Simulation summary

## BaIn₂TeSe₃ [C2, No. 5]
r²SCAN results
a: 6.860 Å
b: 11.73 Å
c-axis length: 6.643 Å
density: 5.158 g/cc
mean nearest-neighbour distance: 2.758 Å
cell angle beta (conventional cell): 118.2 degrees